Calculated properties

| compound | symmetry | case | measured | functional | theoretical band gap [eV] |
|---|---|---|---|---|---|
| P | R3̄m, No. 166 | under an applied pressure of 6 GPa | P (black phosphorus) at ambient pressure: band gap 0.3 eV (multilayer) | HSE06+D3 | 0.88 |
| TiNb₁₅ | Pm3̄m, No. 221 | - | - | HISS | 0.00 |
| Y2Pt2Ga3 | C2/m | on the lattice of Y2Ni2Ga3 | - | GAM | 0.00 |
| Au₄Zn₄Ge | I4/mmm, No. 139 | - | - | HSE12s | 0.00 |